The reaction O-[C6H15Si]* + Ru(EtCp)2 → O-Ru(EtCp)* + [C6H15Si]EtCp (Ru(EtCp)2 = bis(ethylcyclopentadienyl)ruthenium) at a full inhibitor layer of (tert-butyl)(dimethylamino)dimethylsilane (bound by SiMe2(tBu)(NMe2) + H* → SiC6H15* + C2H7N; 0.7 per nm²) on methylated amorphous SiO2 (a model of SiOCH), with 2.8 Si-CH3 and 1.4 OH per nm² (1.45 nm² cell, gas at 10 Pa) was studied in transition-state theory on ωB97M-V//r2SCAN+rVV10 (remark: not checked against measurements; a structure isn't fully relaxed; from a constrained structure, not a true saddle; one patch of a glass that a learned potential made; the final products' energy is unknown; the slab may have a lower form; with estimated vibrations), where its log10 of the net rate per site in s⁻¹, ignoring competing reactions (150 °C) equals -30.5, its log10 of the net rate per site in s⁻¹, ignoring competing reactions (250 °C) equals -24.9 and its log10 of the net rate per site in s⁻¹, ignoring competing reactions (350 °C) equals -21.1.